Computed values

Task: estimate the r²SCAN + SOC result for holes in CaHfS3 (Pnma).
Answer: peak thermoelectric power factor per relaxation time at 600 K 24 ×10¹⁰ W/(m K² s) and peak thermoelectric power factor per relaxation time at 900 K 38 ×10¹⁰ W/(m K² s)

Task: estimate the HSE06 + SOC result for valence-band holes in MoNiP₂ (molybdenum nickel phosphide) (P6₃/mmc).
Answer: peak thermoelectric power factor per relaxation time at 900 K 0.40 ×10¹⁰ W/(m K² s)

Task: estimate the r²SCAN + SOC result for valence-band holes in CaSn₄Se₅ (calcium tin selenide) (Immm) (remark: The undoped crystal's own electrons and holes change the coefficient by 10 μV/K or more up to 10¹⁸ per cm³ at 300 K, up to 10¹⁹ at 600 K and up to 10¹⁹ at 900 K, and the second set's often at heavier doping and lower temperature too. Those values hang on the gap, and on giving electrons and holes the same relaxation time. r2SCAN usually makes a gap too narrow. HSE06 gives these bands a gap of 0.23 eV).
Answer: maximum power factor divided by relaxation time at 900 K with a Seebeck coefficient magnitude of at least 100 μV/K 35 ×10¹⁰ W/(m K² s)

Q: What does HSE06 + SOC give for valence-band holes in Bi₄GeSe₇ (P3̄m1)?
A: The peak thermoelectric power factor per relaxation time at 300 K is 17 ×10¹⁰ W/(m K² s), the peak thermoelectric power factor per relaxation time at 600 K is 31 ×10¹⁰ W/(m K² s) and the peak thermoelectric power factor per relaxation time at 900 K is 39 ×10¹⁰ W/(m K² s).

Q: What does r²SCAN + SOC give for holes in Ca2YNbO6 (P21/c)?
A: The peak thermoelectric power factor per relaxation time at 600 K is 25 ×10¹⁰ W/(m K² s) and the peak thermoelectric power factor per relaxation time at 900 K is 26 ×10¹⁰ W/(m K² s).

Q: What does r²SCAN + SOC give for negative charge carriers (e⁻) in F₈I₂Pb₅ (R3m)?
A: The peak thermoelectric power factor per relaxation time at 300 K is 8.2 ×10¹⁰ W/(m K² s), the peak thermoelectric power factor per relaxation time at 600 K is 9.9 ×10¹⁰ W/(m K² s) and the peak thermoelectric power factor per relaxation time at 900 K is 11 ×10¹⁰ W/(m K² s).

Q: What does r²SCAN + SOC give for valence-band holes in Ba₈Bi₄F₂O (I4/mmm) (remark: The undoped crystal's own electrons and holes change the coefficient by 10 μV/K or more up to 10¹⁹ per cm³ at 300 K, up to 10¹⁹ at 600 K and up to 10²⁰ at 900 K, and the second set's often at heavier doping and lower temperature too. Those values hang on the gap, and on giving electrons and holes the same relaxation time. r2SCAN usually makes a gap too narrow. HSE06 gives these bands a gap of 0.38 eV)?
A: The peak thermoelectric power factor per relaxation time at 300 K is 3.0 ×10¹⁰ W/(m K² s), the peak thermoelectric power factor per relaxation time at 600 K is 6.0 ×10¹⁰ W/(m K² s) and the peak thermoelectric power factor per relaxation time at 900 K is 7.8 ×10¹⁰ W/(m K² s).

Q: What does HSE06 + SOC give for valence-band holes in Ba₂Ca₂P₂S (I4/mmm)?
A: The peak thermoelectric power factor per relaxation time at 900 K is 36 ×10¹⁰ W/(m K² s).